Calculated properties

When the aqueous [CuBr2]⁻ ion (linear, S = 0) is calculated with B3LYP-D4/C-PCM with no outer waters, the Cu–Br bond distance is 2.298 Å.